compound, symmetry, method, result
trigonal Zr₂SnS₂Se₄, P3m1, rev-vdW-DF2, formation energy -1.12 eV atom⁻¹
rhombohedral InGa₄P₂As₃, R3m, LAK, theoretical Eg (direct) 1.482 eV